Task: estimate the PBEsol on HSE06 geometries result for interstitial Ta in 4H-SiC (P63mc) (4H polytype, charge +2, spin 1/2, about Cs symmetry, nucleus: C with 3 Si at 1.84 to 1.93 Å and 1 Ta at 2.03 Å, 2.03 Å from the atom with the most spin).
Answer: isotropic ¹³C hyperfine coupling a -5.02 MHz, axial ¹³C hyperfine coupling b (A∥ = a + 2b) 8.45 MHz and net spin on the atom (in its Voronoi cell) 0.090 electrons

Task: estimate the HSE06 result for a complex of Sn on a lattice site and Be on a lattice site in C (Fd-3m) (charge +1, spin 1/2, about Cs symmetry, nucleus: C with 3 C at 1.52 to 1.56 Å, 1 Be at 1.70 Å and 1 Sn at 2.25 Å, 3.11 Å from the atom with the most spin, mean of 2 alike).
Answer: isotropic ¹³C hyperfine coupling a 23.1 MHz, axial ¹³C hyperfine coupling b (A∥ = a + 2b) 9.91 MHz, net spin on the atom (in its Voronoi cell) 0.076 electrons, net s spin on the atom (in its PAW sphere) 0.005 electrons and net p spin on the atom (in its PAW sphere) 0.053 electrons